gaseous ZnEt(NEtMe), name: ethyl(ethylmethylamido)zinc; G0W0@ωB97X-D3(BJ)//ωB97X-D3(BJ) (remark: not checked against measurements); binding energy of occupied level 8 (counted from the highest, with levels of like energy grouped): 13.3 eV; binding energy of occupied level 9 (counted from the highest, with levels of like energy grouped): 14.2 eV; binding energy of occupied level 10 (counted from the highest, with levels of like energy grouped): 14.3 eV; binding energy of occupied level 11 (counted from the highest, with levels of like energy grouped): 14.8 eV; binding energy of occupied level 12 (counted from the highest, with levels of like energy grouped): 14.8 eV; binding energy of occupied level 13 (counted from the highest, with levels of like energy grouped): 15.2 eV
gaseous H3PO3, name: phosphonic acid; G0W0@ωB97X-D3(BJ)//ωB97X-D3(BJ) (remark: not checked against measurements); binding energy of occupied level 8 (counted from the highest, with levels of like energy grouped): 22.2 eV; binding energy of occupied level 9 (counted from the highest, with levels of like energy grouped): 30.4 eV; binding energy of occupied level 10 (counted from the highest, with levels of like energy grouped): 33.0 eV; binding energy of occupied level 11 (counted from the highest, with levels of like energy grouped): 34.1 eV